| compound | space group | system | functional | remark | result |
|---|---|---|---|---|---|
| zinc-blende InAs | F-43m | Mo on In's site, charge +1, 2 unpaired electrons | r2SCAN | the host's gap nearly or wholly closes in this functional | on-site force constant of Mo (in any direction) 13.4 eV/Å² |
| 4H-SiC | P63mc | Mo on Si's site, 4H polytype, quasi-cubic (k) Si site, charge +1, 1 unpaired electron | PBEsol | rough, as its electronic state depends on the k-points; the force constants are rough; sensitive to a small gap between the defect's levels | on-site force constant of Mo (softest direction) 19.5 eV/Å²; on-site force constant of Mo (intermediate direction) 24.1 eV/Å²; on-site force constant of Mo (stiffest direction) 33.3 eV/Å² |